With r2SCAN, we obtain for Zr3Cd (P4/mmm) a net magnetic moment of 0.0 μB/atom.